Fe3NiAu4 in P2/m
functional: EAM (force field)
remark: doubtful: the cell and its end members may not have kept one structure
energy of mixing from Fe3Ni5 and Fe3Au5 in the P2/m structure: -37.60 meV/atom